α-cristobalite SiO2(101) with 4.9 single silanols per nm², C atom (bonded to H, 2 C and Y; one of 12 alike) of intact adsorbed Y(EtCp)3, coverage 0.61 per nm² / HSE06 ΔSCF on r2SCAN+rVV10 geometries (remark: not checked against measurements) / core-level C 1s binding-energy shift (relative to C bonded to H, 2 C and Y in gaseous Y(EtCp)3, a mean over 12 such atoms): -0.42 eV
adsorbate-free Ru (0001) facet, C atom (in C14H18Ru; bonded to H, 2 C and Ru; one of 4 alike) of reacted Ru(EtCp)2 (rearranged), surface coverage 0.99 nm⁻² / r2SCAN ΔSCF on r2SCAN+rVV10 geometries (remark: not checked against measurements; other products may be lower) / core-level C 1s binding-energy shift (relative to C bonded to H, 2 C and Ru in gaseous Ru(EtCp)2, a mean over 8 such atoms, after adding the adsorbate-free surface's work function): -0.30 eV / initial-state part of the C 1s shift (relative to C bonded to H, 2 C and Ru in gaseous Ru(EtCp)2, a mean over 8 such atoms, after adding the adsorbate-free surface's work function): 1.82 eV / final-state (screening) part of the C 1s shift (relative to C bonded to H, 2 C and Ru in gaseous Ru(EtCp)2, a mean over 8 such atoms, after adding the adsorbate-free surface's work function): -2.12 eV